Computed values

orthorhombic MnY3B7(1 0 0) slab [Cmcm, #63], MnY3B7-terminated, with MnY3B7 beneath by r²SCAN -> Δz of surface Y (positive away from the slab center) 0.20 angstrom, Δz of surface Mn (positive away from the slab center) -0.04 angstrom